Simulation summary

BaGeSi (Pmn21) (temperature: 300) was studied in DFT (r2SCAN), where its lattice thermal conductivity along c at 300 K by the Boltzmann equation in r2SCAN equals 1.12 W/(m K).
Within r²SCAN+rVV10, trechmannite (AgAsS2) (temperature: 300) is found to have a lattice thermal conductivity along c at 300 K by the Boltzmann equation in r2SCAN of 0.58 W/(m K).
SrMg(TeO3)2 (Pnma) (temperature: 300) was studied in DFT (r2SCAN), where its lattice thermal conductivity along c at 300 K by the Boltzmann equation in r2SCAN equals 0.64 W/(m K).
In experiments on BeO (beryllia, P63mc), the thermal conductivity is 260 W/(m K) (298 K). BeO (P63mc) (temperature: 300, grain: 20) was studied in DFT (r2SCAN), where its lattice thermal conductivity along c at 300 K by the Boltzmann equation in r2SCAN equals 257.55 W/(m K).
YScTe2Se2 (P21/c) (temperature: 300) was studied in DFT (r2SCAN), where its lattice thermal conductivity along c at 300 K by the Boltzmann equation in r2SCAN equals 1.19 W/(m K).
LaY3O6 (Ia-3) (temperature: 300) was studied in DFT (r2SCAN), where its lattice thermal conductivity along c at 300 K by the Boltzmann equation in r2SCAN equals 6.96 W/(m K).
ZnGa2SnAs4 (I-4) (temperature: 300) was studied in r²SCAN+rVV10, where its lattice thermal conductivity along c at 300 K by the Boltzmann equation in r2SCAN equals 21.21 W/(m K).
LuOSe (C2/m) (temperature: 300) was studied in DFT (r2SCAN), where its lattice thermal conductivity along c at 300 K by the Boltzmann equation in r2SCAN equals 7.53 W/(m K) and its rise in the lattice thermal conductivity in r2SCAN at 300 K with one isotope of each element equals 2.2 %.
Within DFT (r2SCAN), BeGaNS (R3m) (temperature: 300, grain: 20) is found to have a lattice thermal conductivity along c at 300 K by the Boltzmann equation in r2SCAN of 33.89 W/(m K).
Measurements on GaN (P63mc) find a thermal conductivity of 200 W/(m K) (along c). wurtzite GaN (P63mc) (temperature: 300) was studied in DFT (r2SCAN), where its lattice thermal conductivity along c at 300 K by the Boltzmann equation in r2SCAN equals 232.21 W/(m K).
Within DFT (r2SCAN), Y4O4S3 (Amm2) (temperature: 300) is found to have a lattice thermal conductivity along c at 300 K by the Boltzmann equation in r2SCAN of 3.83 W/(m K).
ordered Ge0.5Si0.5C (P-4m2) (temperature: 300) was studied in r²SCAN+rVV10, where its lattice thermal conductivity along c at 300 K by the Boltzmann equation in r2SCAN equals 205.80 W/(m K).
Within DFT (r2SCAN), CaMg2P2 (P-3m1) (temperature: 300) is found to have a lattice thermal conductivity along c at 300 K by the Boltzmann equation in r2SCAN of 7.74 W/(m K).
Zr4O5N2 (Cc) (temperature: 300) was studied in DFT (r2SCAN), where its lattice thermal conductivity along c at 300 K by the Boltzmann equation in r2SCAN equals 4.03 W/(m K).
When CuAlO2 (delafossite, R-3m) is measured, the thermal conductivity is 3.5 W/(m K) (298 K, bulk material). Within DFT (r2SCAN), 2H-CuAlO2 (P63/mmc) (temperature: 300, grain: 1000) is found to have a lattice thermal conductivity along c at 300 K by the Boltzmann equation in r2SCAN of 81.22 W/(m K).
Al2H3F3 (R32) (temperature: 300) was studied in DFT (r2SCAN), where its lattice thermal conductivity along c at 300 K by the Boltzmann equation in r2SCAN equals 23.62 W/(m K).
Within DFT (r2SCAN), Ga2AlN3 (P3m1) (temperature: 300) is found to have a lattice thermal conductivity along c at 300 K by the Boltzmann equation in r2SCAN of 54.18 W/(m K) and a rise in the lattice thermal conductivity in r2SCAN at 300 K with one isotope of each element of 18.1 %.
Within DFT (r2SCAN), La3AgIn2S8 (I-42d) (temperature: 300) is found to have a lattice thermal conductivity along c at 300 K by the Boltzmann equation in r2SCAN of 0.60 W/(m K).
zinc-blende BeTe (temperature: 300) was studied in r²SCAN+rVV10, where its lattice thermal conductivity along c at 300 K by the Boltzmann equation in r2SCAN equals 83.51 W/(m K).
Within DFT (r2SCAN), ZnGa2SnN4 (Pc) (temperature: 300) is found to have a lattice thermal conductivity along c at 300 K by the Boltzmann equation in r2SCAN of 66.67 W/(m K).
rock-salt LaP (Fm-3m) (temperature: 300) was studied in DFT (r2SCAN), where its lattice thermal conductivity along c at 300 K by the Boltzmann equation in r2SCAN equals 13.27 W/(m K).
Within DFT (r2SCAN), HfGeO4 (I41/amd) (temperature: 300) is found to have a lattice thermal conductivity along c at 300 K by the Boltzmann equation in r2SCAN of 14.35 W/(m K) and a ratio of the lattice thermal conductivity to the linear expansion at 300 K in r2SCAN of 4.69 MW/m.
Within DFT (r2SCAN), ordered Cd0.5Zn0.5Sb (Pca21) (temperature: 300) is found to have a lattice thermal conductivity along c at 300 K by the Boltzmann equation in r2SCAN of 0.58 W/(m K).
W2SiS6 (P-3m1) (temperature: 300) was studied in r²SCAN+rVV10, where its lattice thermal conductivity along c at 300 K by the Boltzmann equation in r2SCAN equals 1.21 W/(m K).